DFT results

compound  symmetry  theory  remark  result
Pd5CaSi  P4/mmm, tetragonal  SevenNet-l3i5 (machine-learned potential)  -  c44 38.25 GPa; VRH Poisson's ratio 0.347; longitudinal wave speed cL in a polycrystal 4.572 km s⁻¹; speed of sound (shear waves, polycrystal) 2.214 km s⁻¹; Debye temperature from elastic constants 288.8 K
BiHgLiF6  P3, trigonal  SevenNet-l3i5 (machine-learned potential)  -  c44 25.99 GPa; VRH Poisson's ratio 0.320; longitudinal wave speed cL in a polycrystal 3.224 km s⁻¹; speed of sound (shear waves, polycrystal) 1.659 km s⁻¹; Debye temperature from elastic constants 236.1 K
AuNiPdTi  I-4m2, tetragonal  SevenNet-0 (machine-learned potential)  -  c44 58.17 GPa; VRH Poisson's ratio 0.411; longitudinal wave speed cL in a polycrystal 4.259 km s⁻¹; speed of sound (shear waves, polycrystal) 1.654 km s⁻¹; Debye temperature from elastic constants 227.8 K
LaTlSSe  P-6m2  SevenNet-l3i5 (machine-learned potential)  -  c44 11.87 GPa; VRH Poisson's ratio 0.320; longitudinal wave speed cL in a polycrystal 3.056 km s⁻¹; speed of sound (shear waves, polycrystal) 1.574 km s⁻¹; Debye temperature from elastic constants 166.8 K
SnAg2Ba  R-3m, rhombohedral  SevenNet-0 (machine-learned potential)  -  c44 12.55 GPa; VRH Poisson's ratio 0.336; longitudinal wave speed cL in a polycrystal 2.837 km s⁻¹; speed of sound (shear waves, polycrystal) 1.411 km s⁻¹; Debye temperature from elastic constants 153.3 K
InScS2  R-3m, rhombohedral  PET-OMAD-S (machine-learned potential)  -  c44 25.86 GPa; VRH Poisson's ratio 0.264; longitudinal wave speed cL in a polycrystal 4.598 km s⁻¹; speed of sound (shear waves, polycrystal) 2.603 km s⁻¹; Debye temperature from elastic constants 309.6 K
AlGa2AgY  I-4m2, tetragonal  PET-OMat-S (machine-learned potential)  -  c44 45.88 GPa; VRH Poisson's ratio 0.273; longitudinal wave speed cL in a polycrystal 4.680 km s⁻¹; speed of sound (shear waves, polycrystal) 2.617 km s⁻¹; Debye temperature from elastic constants 323.3 K
AlInCu2Pd2Ti2  P-4m2, tetragonal  PET-OMat-S (machine-learned potential)  -  c44 77.14 GPa; VRH Poisson's ratio 0.361; longitudinal wave speed cL in a polycrystal 4.888 km s⁻¹; speed of sound (shear waves, polycrystal) 2.282 km s⁻¹; Debye temperature from elastic constants 308.2 K
Al3GaSbAs3  R3m, rhombohedral  SevenNet-l3i5 (machine-learned potential)  -  c44 25.53 GPa; VRH Poisson's ratio 0.293; empirically estimated Vickers hardness 4.289 GPa; longitudinal wave speed cL in a polycrystal 4.854 km s⁻¹; speed of sound (shear waves, polycrystal) 2.626 km s⁻¹; Debye temperature from elastic constants 298.2 K
Ni2ScCaAs2  P-3m1, trigonal  PET-OMat-S (machine-learned potential)  -  c44 39.01 GPa; VRH Poisson's ratio 0.328; longitudinal wave speed cL in a polycrystal 4.462 km s⁻¹; speed of sound (shear waves, polycrystal) 2.258 km s⁻¹; Debye temperature from elastic constants 289.4 K
AlIrMo3Ti3  R3, rhombohedral  PET-MAD-S 1.6 (machine-learned potential)  -  c44 99.24 GPa; VRH Poisson's ratio 0.294; longitudinal wave speed cL in a polycrystal 5.780 km s⁻¹; speed of sound (shear waves, polycrystal) 3.122 km s⁻¹; Debye temperature from elastic constants 416.7 K
Sr2PtZn  R3m  MACE-MPA-0 (machine-learned potential)  -  c44 7.59 GPa; VRH Poisson's ratio 0.295; longitudinal wave speed cL in a polycrystal 2.639 km s⁻¹; speed of sound (shear waves, polycrystal) 1.422 km s⁻¹; Debye temperature from elastic constants 146.6 K
GaCuY2  Fm-3m, cubic  LDA  -  c44 43.96 GPa; VRH Poisson's ratio 0.306; longitudinal wave speed cL in a polycrystal 4.530 km s⁻¹; speed of sound (shear waves, polycrystal) 2.395 km s⁻¹; Debye temperature from elastic constants 291.2 K
Ag8SF6  R-3, rhombohedral  GGA-PBEsol  -  c44 11.97 GPa; VRH Poisson's ratio 0.448; longitudinal wave speed cL in a polycrystal 3.443 km s⁻¹; speed of sound (shear waves, polycrystal) 1.061 km s⁻¹; Debye temperature from elastic constants 144.2 K
Si2GeSSe5  P3m1, trigonal  rVV10  -  c44 8.95 GPa; VRH Poisson's ratio 0.272
CaLi4N2  I4_1/amd, tetragonal  PET-OMAD-S (machine-learned potential)  -  c44 28.83 GPa; VRH Poisson's ratio 0.228; longitudinal wave speed cL in a polycrystal 7.915 km s⁻¹; speed of sound (shear waves, polycrystal) 4.699 km s⁻¹; Debye temperature from elastic constants 665.7 K
Na2KP  Fm-3m, cubic  HSE  -  c44 16.94 GPa; VRH Poisson's ratio 0.255; longitudinal wave speed cL in a polycrystal 4.782 km s⁻¹; speed of sound (shear waves, polycrystal) 2.743 km s⁻¹; Debye temperature from elastic constants 317.9 K
PdRu2Hf3  P4/mmm, tetragonal  MACE-MPA-0 (machine-learned potential)  -  c44 56.12 GPa; VRH Poisson's ratio 0.348; longitudinal wave speed cL in a polycrystal 4.177 km s⁻¹; speed of sound (shear waves, polycrystal) 2.017 km s⁻¹; Debye temperature from elastic constants 259.8 K
In2NiPd  Fm-3m, cubic  GGA-PBEsol  -  c44 58.11 GPa; VRH Poisson's ratio 0.386; longitudinal wave speed cL in a polycrystal 4.240 km s⁻¹; speed of sound (shear waves, polycrystal) 1.827 km s⁻¹; Debye temperature from elastic constants 243.3 K
MnCd2Se3  P6_3mc, hexagonal  GGA-PBEsol  not the ground state  c44 12.09 GPa; max. atomic spin moment ms 4.323 Bohr magnetons; VRH Poisson's ratio 0.379; longitudinal wave speed cL in a polycrystal 3.671 km s⁻¹; speed of sound (shear waves, polycrystal) 1.623 km s⁻¹; Debye temperature from elastic constants 182.1 K
Sc2Ni2GeSi  P-6m2  PET-OMat-S (machine-learned potential)  -  c44 64.85 GPa; VRH Poisson's ratio 0.268; longitudinal wave speed cL in a polycrystal 6.079 km s⁻¹; speed of sound (shear waves, polycrystal) 3.423 km s⁻¹; Debye temperature from elastic constants 456.1 K
In2Ga3Al2P7  R3m  PET-MAD-S 1.6 (machine-learned potential)  -  c44 36.22 GPa; VRH Poisson's ratio 0.264; empirically estimated Vickers hardness 6.294 GPa; longitudinal wave speed cL in a polycrystal 5.807 km s⁻¹; speed of sound (shear waves, polycrystal) 3.289 km s⁻¹; Debye temperature from elastic constants 389.5 K
Pb2Co2ScCa  P-3m1, trigonal  PET-OMat-S (machine-learned potential)  -  c44 33.24 GPa; VRH Poisson's ratio 0.271; longitudinal wave speed cL in a polycrystal 3.594 km s⁻¹; speed of sound (shear waves, polycrystal) 2.014 km s⁻¹; Debye temperature from elastic constants 240.1 K
VMoB4  P6/mmm, hexagonal  PET-MAD-S 1.6 (machine-learned potential)  -  c44 171.8 GPa; VRH Poisson's ratio 0.184; longitudinal wave speed cL in a polycrystal 8.400 km s⁻¹; speed of sound (shear waves, polycrystal) 5.226 km s⁻¹; Debye temperature from elastic constants 850.3 K
Pb8SSe3Te4  R-3m, rhombohedral  PET-MAD-S 1.6 (machine-learned potential)  -  c44 35.83 GPa; VRH Poisson's ratio 0.287; longitudinal wave speed cL in a polycrystal 3.025 km s⁻¹; speed of sound (shear waves, polycrystal) 1.652 km s⁻¹; Debye temperature from elastic constants 172.8 K
ZnSiN2  I-42d, tetragonal  PET-MAD-S 1.6+D3(BJ) (machine-learned potential)  -  c44 178.3 GPa; VRH Poisson's ratio 0.257; longitudinal wave speed cL in a polycrystal 8.642 km s⁻¹; speed of sound (shear waves, polycrystal) 4.945 km s⁻¹; Debye temperature from elastic constants 756.1 K
Heusler InCu2Sc  -  GGA-PBEsol  -  c44 79.82 GPa; VRH Poisson's ratio 0.299; longitudinal wave speed cL in a polycrystal 4.879 km s⁻¹; speed of sound (shear waves, polycrystal) 2.613 km s⁻¹; Debye temperature from elastic constants 346.4 K
Sr2Pt3Ge  R-3m  MACE-MPA-0 (machine-learned potential)  -  c44 22.11 GPa; VRH Poisson's ratio 0.331; longitudinal wave speed cL in a polycrystal 3.537 km s⁻¹; speed of sound (shear waves, polycrystal) 1.777 km s⁻¹; Debye temperature from elastic constants 217.1 K
WBaS4  I4_1/a, tetragonal  PET-MAD-S 1.6 (machine-learned potential)  -  c44 12.48 GPa; VRH Poisson's ratio 0.366; longitudinal wave speed cL in a polycrystal 3.266 km s⁻¹; speed of sound (shear waves, polycrystal) 1.501 km s⁻¹; Debye temperature from elastic constants 164.6 K
Al2B2P3Sb  R3m, rhombohedral  PET-MAD-S 1.6 (machine-learned potential)  -  c44 51.82 GPa; VRH Poisson's ratio 0.232; empirically estimated Vickers hardness 9.598 GPa; longitudinal wave speed cL in a polycrystal 7.317 km s⁻¹; speed of sound (shear waves, polycrystal) 4.320 km s⁻¹; Debye temperature from elastic constants 546.9 K
Pb3Sn3Si2  P3m1, trigonal  MACE-MPA-0 (machine-learned potential)  -  c44 5.64 GPa; VRH Poisson's ratio 0.381; longitudinal wave speed cL in a polycrystal 2.610 km s⁻¹; speed of sound (shear waves, polycrystal) 1.146 km s⁻¹; Debye temperature from elastic constants 119.0 K
Ga3In2Sb3As2  R3m, rhombohedral  MACE-MPA-0 (machine-learned potential)  -  c44 19.56 GPa; VRH Poisson's ratio 0.298; empirically estimated Vickers hardness 3.336 GPa; longitudinal wave speed cL in a polycrystal 3.805 km s⁻¹; speed of sound (shear waves, polycrystal) 2.042 km s⁻¹; Debye temperature from elastic constants 218.7 K